According to r2SCAN+rVV10, HfTiPd$_{2}$Ni$_{2}$Al$_{2}$ (Pmn2$_{1}$) (m/n superlattice, m = 2, n = 2) has a DOS within ~0.4 eV of E$_{F}$ of 0.639 states/eV per atom.
According to HSE06 hybrid DFT, Nb$_{2}$Co (I4/mcm) has a DOS within ~0.4 eV of E$_{F}$ of 0.696 states/eV per atom.
At the DFT (PBEsol) level, Ir$_{3}$PtCoNi (Pm) (m/n superlattice, m = 1, n = 1) shows a DOS within ~0.4 eV of E$_{F}$ of 1.269 states/eV per atom, a spin polarization near the Fermi level of -21.83 % and a maximum spin magnetic moment on a single atom of 1.950 μB.
According to DFT (PBEsol), Nb$_{3}$Ru (Cmcm) has a DOS within ~0.4 eV of E$_{F}$ of 0.631 states/eV per atom.
According to DFT-LDA, Mo2IrCo (I4/mmm) has a DOS within ~0.4 eV of E$_{F}$ of 0.704 states/eV per atom.
According to MS1, HfZrNi$_{2}$Si$_{4}$ (P4mm) has a DOS within ~0.4 eV of E$_{F}$ of 0.596 states/eV per atom.
According to DFT-LDA, Ir$_{3}$SiGe (P2/m) (m/n superlattice, m = 1, n = 1) has a DOS within ~0.4 eV of E$_{F}$ of 0.250 states/eV per atom.
According to r2SCAN meta-GGA, Ta$_{4}$V$_{2}$FeRu (P4/mmm) (m/n superlattice, m = 2, n = 2) (remark: doubtful) has a DOS within ~0.4 eV of E$_{F}$ of 0.680 states/eV per atom and a maximum spin magnetic moment on a single atom of 1.476 μB.
According to r2SCAN meta-GGA, TlInSb4 (P6/mmm) (1 + 1 superlattice) has a DOS within ~0.4 eV of E$_{F}$ of 0.442 states/eV per atom.
According to HSE06 hybrid DFT, W2B (I4/mcm) has a DOS within ~0.4 eV of E$_{F}$ of 0.414 states/eV per atom.
At the r2SCAN+rVV10 level, BaLa2Fe (R3m) shows a DOS within ~0.4 eV of E$_{F}$ of 1.178 states/eV per atom.
At the MS-PBEl level, La$_{2}$Ir$_{3}$NiAs$_{4}$ (P-4m2) shows a DOS within ~0.4 eV of E$_{F}$ of 0.601 states/eV per atom.